Simulation summary

An O atom (bonded to 1 In, 1 Ga and 1 Zn; 3.22 Å from the defect) at an O vacancy holding one H (charge -1; as H on metal; the missing O was bonded to 1 In, 1 Ga and 1 Zn; nearest metals Zn at 1.8 Å, In at 2.4 Å, Ga at 2.8 Å, In at 2.9 Å and Zn at 3.0 Å) in low-density amorphous structure of InGaZnO₄ at 5.53 grams per cubic centimetre was studied in LAK on r2SCAN geometries (remark: such values missed their lab check; a learned potential made the glass; metals trap two of the electrons, and in HSE06 such forms are almost never as stable as charge +1; includes a lasting rearrangement of the glass), where its quadrupole coupling C_Q of ¹⁷O equals 5.61 MHz.
An O atom (bonded to 3 Ga; 3.01 Å from the defect) at interstitial H (charge -1; as a hydroxyl; nearest metals Ga at 2.6 Å, Ga at 2.6 Å, Ga at 2.8 Å, Ga at 2.8 Å and Ga at 2.9 Å) in Ga₂O₃ in the amorphous state was studied in DFT (r2SCAN) (remark: such values missed their lab check; a learned potential made the glass; metals trap two of the electrons, and in HSE06 such forms are almost never as stable as charge +1), where its quadrupole coupling C_Q of ¹⁷O equals 6.65 MHz and its field-gradient asymmetry η equals 0.37.